DFT results

Formula, Symmetry, System, Functional, Result, measured
Ti₄MoPt₃, P4/mmm, at the lattice parameters of Ti₄MoCo₃, PBEsol, calculated band gap 0.0 eV, -
BaPbCl, R3̄m, -, HSE06+D3(BJ), volume per atom 33 A^3/atom, -
SrTl2Se2O8, R-3m, -, vdW-DF-cx, effective mass of electrons 0.80 m_0, -
Mn₃PbGe₂, P6/mmm, -, SevenNet-0 (machine-learned potential), bulk elastic modulus 86 GPa, -
Mn₂Pd₃Ni, C2/m, -, PBEsol, volume per atom 14 A^3/atom, -
Ni₅PbSi, P4/mmm, -, PBEsol, volume per atom 13 A^3/atom, -
SnS (tin monosulfide), P2₁/m, "(010) biaxial strain, ε = +3%", HSE06, calculated band gap 0.9 eV, "unstrained SnS (Pnma): band gap 1.09 eV (300 K, indirect)"
AgAlSe2O8, C2/m, at 2 GPa, sX-LDA, calculated band gap 4.5 eV, -